Simulation summary

Calculations on Cu on Ga's site in wurtzite GaN [P63mc] (charge +1, spin 3/2, about C3v symmetry, nucleus: Ga with 4 N at 1.94 to 1.96 Å, 5.2 Å from the atom with the most spin) with hybrid DFT (HSE06) (remark: the isotropic part lacks core polarization) yield a smallest-magnitude principal value of the ⁶⁹Ga hyperfine tensor of -2.81 MHz, an intermediate-magnitude principal value of the ⁶⁹Ga hyperfine tensor of -2.81 MHz and a gallium-69 hyperfine parameter along the principal axis of strongest coupling of -3.03 MHz.

With hybrid DFT (HSE06), we obtain for an Al–O defect pair (Al$_{\mathrm{Ga}}$–O$_{\mathrm{i}}$) in ZnGaInO$_4$ [P2/m, monoclinic] (Ga and Zn ordered in rows, charge +1, spin 1/2, about Cs symmetry, nucleus: Ga with 5 O at 1.89 to 2.06 Å, 4.28 Å from the atom with the most spin) (remark: the isotropic part lacks core polarization) a smallest-magnitude principal value of the ⁶⁹Ga hyperfine tensor of -0.99 MHz, an intermediate-magnitude principal value of the ⁶⁹Ga hyperfine tensor of -1.42 MHz and a gallium-69 hyperfine parameter along the principal axis of strongest coupling of -1.45 MHz.

Calculations on Cr on Ga's site in beta-Ga2O3 [C2/m] (charge +1, spin 1, on the Ga site with 6 O at a mean 2.00 Å, about Cs symmetry, nucleus: Ga with 4 O at 1.82 to 1.89 Å, 3.32 Å from the atom with the most spin, mean of 2 alike) with hybrid DFT (HSE06) (remark: the isotropic part lacks core polarization) yield a smallest-magnitude principal value of the ⁶⁹Ga hyperfine tensor of 14.6 MHz, an intermediate-magnitude principal value of the ⁶⁹Ga hyperfine tensor of 14.8 MHz and a gallium-69 hyperfine parameter along the principal axis of strongest coupling of 18.4 MHz.